Calculated properties

* orthorhombic SbAl₃P₃As in Pmm2: MACE-MPA-0 (machine-learned potential) ΔE_f -0.32 eV atom⁻¹
* orthorhombic Ag₃Zn₃Sn₂ in Pmm2: GGA-PBE ΔE_f 0.05 eV atom⁻¹
* monoclinic NaLiY₂S₄ in Cm: SevenNet-l3i5 (machine-learned potential) ΔE_f -1.83 eV atom⁻¹
* hexagonal tin(IV) oxide in P6₂22: SevenNet-0+D3(BJ) (machine-learned potential) ΔE_f -1.29 eV atom⁻¹ [experiment: SnO2 (tetragonal, P42/mnm): formation enthalpy = -581 kJ/mol (293 K)]